Within LAK, a neutral calcium vacancy in CaGeO₃ (R3̄) (40 atoms/cell) is found to have a net magnetic moment of the simulation cell (spin only) of 2 μB and a maximum spin magnetic moment on a single atom of 0.348 μB.
A substitutional sulfur impurity at the bromine site in NbOCl₂Br (C2) (1 in every 6 substituted) was studied in r2SCAN+D3(BJ)-ATM, where its net magnetic moment of the simulation cell (spin only) equals 1 μB and its maximum spin magnetic moment on a single atom equals 0.649 μB.